Simulation summary

clean (100)-oriented TiN surface, reaction [C4H10O3P]* + Mo(CO)6 → [C4H10O3P]Mo(CO)5* + CO at a full inhibitor layer of butylphosphonic acid (bound by BuPO3H2 → PC4H10O3* + ½ H2; 5.6 per nm²), less one molecule per cell,, 1.78 nm² cell by rev-vdW-DF2//r2SCAN+rVV10 (remark: not checked against measurements; from a constrained structure, not a true saddle) -> TS energy relative to separated reactants 3.67 eV
bare (110) face of tungsten, reaction Y(MeCp)3 → C18H20Y* + H* (by C-H scission; Y(MeCp)3 = tris(methylcyclopentadienyl)yttrium) at a full inhibitor layer of aniline (bound by aniline → C6H6N* + ½ H2; 2.7 per nm²), 1.48 nm² cell by r2SCAN+rVV10 (remark: not checked against measurements; the inhibitors move aside, over an unknown barrier) -> TS energy relative to separated reactants 0.15 eV, activation barrier relative to the adsorbed state 1.24 eV, transition-state energy difference between the inhibited and uninhibited surfaces (inhibited − uninhibited, each at its best site) 3.93 eV, final-state energy with products adsorbed, relative to reactants at infinite separation -0.63 eV
amorphous HfO<sub>2</sub> with 6.7 OH per 100 Å² of surface, reaction O-H* + Hf(NMe2)4 → O-Hf(NMe2)3* + HNMe2 (Hf(NMe2)4 = tetrakis(dimethylamido)hafnium) at a full inhibitor layer of butyl(dimethylamino)dimethylsilane (bound by SiMe2(nBu)(NMe2) + H* → SiC6H15* + C2H7N; 2.5 per nm²), 1.19 nm² cell by rev-vdW-DF2//r2SCAN+rVV10 (remark: not checked against measurements; a surface atom is drawn up, over an unknown barrier; an unconfirmed saddle; one patch of a glass that a learned potential made) -> TS energy relative to separated reactants 2.19 eV, activation barrier relative to the adsorbed state 2.89 eV, transition-state energy difference between the inhibited and uninhibited surfaces (inhibited − uninhibited, each at its best site) 3.86 eV
uncovered cubic TaN(100) in a distorted form, reaction Ta(NMe2)5 → Ta(NMe2)4* + NMe2* (Ta(NMe2)5 = pentakis(dimethylamido)tantalum) at a full inhibitor layer of acetic acid (bound by AcOH → C2H3O2* + ½ H2; 5.2 per nm²), 1.54 nm² cell by rev-vdW-DF2//r2SCAN+rVV10 (remark: not checked against measurements; from a constrained structure, not a true saddle; its electronic state is in doubt; the ideal slab's distortion is peculiar to this cell) -> TS energy relative to separated reactants 3.97 eV, activation barrier relative to the adsorbed state 4.45 eV, transition-state energy difference between the inhibited and uninhibited surfaces (inhibited − uninhibited, each at its best site) 5.98 eV